First-principles data

PtPd8(0 0 1) surface (I4/mmm, tetragonal), 5.8 Å thick layer / HSE / WF 5.3 eV
Sc5PtIn4(1 1 0) surface (P4/mmm, tetragonal), 9.2 Å thick layer / SG4 / WF 3.6 eV
SrCo2N2(1 0 0) surface (I4/mcm, tetragonal), 12.0 Å thick layer / r²SCAN / WF 3.3 eV
MnIr4(0 0 1) surface (I4/m, tetragonal), 7.6 Å thick layer / HSE (remark: not the ground state) / WF 5.1 eV